With HSE06, we obtain for the V5Ru2(100) surface (C2/m) (t_film = 4.6 Å) a WF of 4.10 eV.
Calculations on a Si-for-P substitution (Si_P) in BeGePAs (I2_12_12_1) (substituted fraction x = 1/16) with HSE06 yield a calculated width of the largest electronic gap close to EF of 1.153 eV and a calculated energy of the lowest unoccupied state relative to the highest occupied state of 0.000 eV.
Calculations on Zn2Al3GaSe8 (R-3m) with r2SCAN yield a hole effective mass (harmonic mean over directions) of 0.523 m_e, a Hill-averaged shear modulus GH of 37.31 GPa, an aggregate Young's modulus Y (VRH) of 96.12 GPa, a highest zone-center phonon frequency of the computed cell of 371.7 cm⁻¹, a ΔH_mix relative to ZnGa2Se4 (Fd-3m) and ZnAl2Se4 (Fd-3m) of 0.662 meV atom⁻¹ and a Poisson's ratio (Voigt–Reuss–Hill average) of 0.288.
With r²SCAN+SOC, we obtain for a Si-for-C substitution (Si_C) in a sheet of Nb2CSe2 (substituted fraction x = 1/9) a density of states within about 0.4 eV of the Fermi energy of 0.202 states/eV per atom.
With PBEsol, we obtain for RaBe2P2 (I4/mmm) a Hill-averaged shear modulus GH of 53.43 GPa, an aggregate Young's modulus Y (VRH) of 128.1 GPa, an elastic modulus C11 of 160.3 GPa, an elastic modulus C12 of 17.02 GPa and an elastic modulus C13 of 40.58 GPa.
Calculations on YSO (Cmce) with LDA yield a calculated smallest direct gap of 1.917 eV.
Calculations on Fe substituting for Mg in MgSc3S (Pm-3m) (1 in 8) with HISS (remark: doubtful) yield a density of states within about 0.4 eV of the Fermi energy of 0.544 states/eV per atom.
Experiment gives undoped NiMoO4 (C2/m) a band gap of 2.2 eV. Calculations on Pt substituting for Mo (site 1 of 2) in alpha-NiMoO4 (C2/m) (1 in 4) with r2SCAN yield a calculated width of the largest electronic gap close to EF of 0.730 eV and a calculated energy of the lowest unoccupied state relative to the highest occupied state of 0.000 eV.
With HSEsol, we obtain for the Sc3Zn2In(110) surface (P4/mmm) (t_film = 11.7 Å) (remark: doubtful: it includes the strain energy of another functional's geometry) a γ_surf of 1.45 J/m2.
Calculations on the (11-20) facet of potassium hexafluoroiridate(V) (R-3m) (t_film = 7.6 Å) with r²SCAN+rVV10 yield a calculated Eg of 0.44 eV.
Calculations on a Ga-for-Ni substitution (Ga_Ni) in 2H-barium nickelate (P6_3/mmc) (substituted fraction x = 1/6) with PBEsol yield a substitution energy E_sub of -1.15 eV.
Calculations on the LaIrAl(010) surface (Pnma) (t_film = 8.5 Å) with r²SCAN+SOC yield a density of states within about 0.2 eV of the Fermi energy of 0.557 states/eV per atom.
With r2SCAN, we obtain for the HfNiGe(10-10) surface (P6_3mc) (t_film = 10.5 Å) an average nearest-neighbor distance of 2.474 Å, a slab thickness d between the centres of the outermost atoms of 9.411 Å and a smallest interatomic separation of 2.375 Å.
Calculations on TaNi4Al5 (P4/mmm) with HSE12s yield a calculated Eg of 0.00 eV.
With SCAN+rVV10, we obtain for TiIrZn2 (P2_1/m) a density of states within about 0.2 eV of the Fermi energy of 0.359 states/eV per atom.
With HSE06, we obtain for WMoRu6 (P-3m1) (remark: doubtful: it includes the strain energy of another functional's geometry) a formation energy per atom of -0.08 eV/atom.